trigonal InKBr3 [P-3, No. 147], silicon at the indium position (site 2 of 2), 1 in 8 by r²SCAN -> cell spin magnetic moment 1 Bohr magnetons, maximum site-projected spin moment 0.240 Bohr magnetons
rhombohedral HfMnF6 [R-3, No. 148], lutetium at the hafnium position, 1 in 4 by r²SCAN -> average distance from the dopant site to its 6 nearest neighbors 2.125 angstrom
tetragonal Ga3IrCa [I4mm, No. 107], (100) slab, 6.3 Å film by r²SCAN -> electronic DOS in a window of about ±0.2 eV centered on the Fermi energy 0.489 states/eV per atom
orthorhombic Al2AuCa [Cmcm, No. 63], (001) slab, 14.0 Å film by HSE -> theoretical E_g 0.00 eV